Simulation summary

Formula & Space group & Case & Method & Remark & Result \\
\hline
La$_{2}$ZnO$_{2}$ & I4/mmm & O-site S, 1 in 10 & DFT-HSE06 & - & density of states within about 0.4 eV of the Fermi level 0.353 states/eV per atom \\
AuInSn & Cm & - & DFT-PBEsol & - & density of states within about 0.4 eV of the Fermi level 0.378 states/eV per atom \\
V3W3N4 & P4mm & neutral V vacancy (site 2 of 3), 40-atom cell & HSE12 & - & density of states within about 0.4 eV of the Fermi level 0.285 states/eV per atom \\
Ni$_{2}$AgCuIn$_{8}$ & P422 & Ni-site Au (site 2 of 2), 1 in 4 & AM05 & - & density of states within about 0.4 eV of the Fermi level 0.433 states/eV per atom \\
Nb$_{2}$W$_{3}$Mo$_{2}$ & R$\bar{3}$m & - & r2SCAN-L & - & density of states within about 0.4 eV of the Fermi level 0.472 states/eV per atom \\
Ni$_{3}$CuAl$_{4}$ & Im$\bar{3}$m & - & SG4 & - & density of states within about 0.4 eV of the Fermi level 0.347 states/eV per atom \\
CdO & Fm-3m & neutral Li interstitial, 32-atom cell & DFT-PBEsol & - & density of states within about 0.4 eV of the Fermi level 0.037 states/eV per atom \\
SnGePbSi$_{5}$ & Cm & - & DFT-r2SCAN & - & density of states within about 0.4 eV of the Fermi level 0.064 states/eV per atom \\
YZn$_{2}$Ga$_{2}$ & P4/nmm & neutral Ga antisite on the Zn site (4-fold site), 30-atom cell & DFT-PBEsol & - & density of states within about 0.4 eV of the Fermi level 0.243 states/eV per atom \\
Nb2AlC MAX phase & P63/mmc & Sb substituting for Al, 1 in 8 & r2SCAN+SOC & - & density of states within about 0.4 eV of the Fermi level 0.372 states/eV per atom \\
MgSc2InN & P4/mmm & neutral Sc vacancy, 30-atom cell & DFT-PBEsol & - & density of states within about 0.4 eV of the Fermi level 0.374 states/eV per atom \\
Zr$_{5}$Pb$_{3}$ & P6$_{3}$/mcm & - & DFT-r2SCAN & - & density of states within about 0.4 eV of the Fermi level 0.655 states/eV per atom \\
MnFeHfSi$_{2}$ & I$\bar{4}$m2 & neutral Hf antisite on the Fe site, 25-atom cell & DFT-PBEsol & - & density of states within about 0.4 eV of the Fermi level 0.709 states/eV per atom; spin polarisation near the Fermi level -32.46 %; net spin moment of the cell 12.77 μB; largest spin moment on one atom 1.744 μB \\
TaMnRh$_{6}$ & P4/mmm & - & DFT-PBEsol & - & density of states within about 0.4 eV of the Fermi level 0.930 states/eV per atom; spin polarisation near the Fermi level 24.99 %; largest spin moment on one atom 3.133 μB \\
YPdGa2 & Cmcm & neutral Pd-on-Y antisite, 32-atom cell & HISS & - & density of states within about 0.4 eV of the Fermi level 0.342 states/eV per atom \\
Mg$_{4}$Pd$_{3}$ & R$\bar{3}$ & Pd-site Ag, 1 in 12 & vdW-DF3-opt1 & doubtful & density of states within about 0.4 eV of the Fermi level 0.377 states/eV per atom \\
LaNb$_{2}$Ni$_{9}$ & C2/m & neutral Ni monovacancy (10-fold site), 36-atom cell & BEEF-vdW & - & density of states within about 0.4 eV of the Fermi level 1.138 states/eV per atom \\
YIr6Ge3Si & P-6m2 & neutral Ir interstitial, 33-atom cell & optB88-vdW & - & density of states within about 0.4 eV of the Fermi level 0.378 states/eV per atom \\
MgZrPdAg & F$\bar{4}$3m & neutral Ag antisite on the Zr site, 32-atom cell & r2SCAN+D3(BJ) & - & density of states within about 0.4 eV of the Fermi level 0.592 states/eV per atom \\
TiCu$_{3}$Zn$_{4}$ & P4/mmm & Cu-site Ag (site 2 of 3), 1 in 12 & DFT-HSE06 & - & density of states within about 0.4 eV of the Fermi level 0.402 states/eV per atom \\
GaB$_{4}$P$_{5}$ & R3m & neutral Li interstitial defect, 30-atom cell & r2SCAN+D3(BJ) & - & density of states within about 0.4 eV of the Fermi level 0.132 states/eV per atom \\
Y$_{2}$Pd$_{4}$Ga$_{3}$Ge & P$\bar{4}$m2 & neutral Pd antisite on the Ga site (5-fold site), 30-atom cell & DFT-HSE06 & - & density of states within about 0.4 eV of the Fermi level 0.412 states/eV per atom \\
HfZrMoZn & F-43m & - & DFT-r2SCAN & - & density of states within about 0.4 eV of the Fermi level 0.746 states/eV per atom \\
Sc5Si3 & P63/mcm & Cd substituting for Sc (15-fold site), 1 in 20 & DFT (LDA) & - & density of states within about 0.4 eV of the Fermi level 0.691 states/eV per atom \\